Calculated properties

Q: What does G₀W₀@r2SCAN (with r2SCAN's spin-orbit coupling added) give for YSb3S6 (P2_1/m, #11)?
A: The computed least direct gap by G0W0 with spin-orbit coupling is 1.64 eV and the computed excess of the least direct gap over the band gap by G0W0 with spin-orbit coupling is 0.00 eV.

Q: What does r2SCAN+rVV10 give for Rb2Sr(SeO3)2(0001) surface (R-3m, #166) (against: water)?
A: The semilocal ionisation energy is 5.31 eV and the semilocal electron affinity is 1.05 eV.

Q: What does r2SCAN+U give for Zn2CoTeO6 (C2/c, #15)?
A: The volume is 11.5 Å³/atom.

Task: estimate the r2SCAN meta-GGA result for VCo2Ga4 (R-3m, #166).
Answer: net magnetic moment 0.00 μB/atom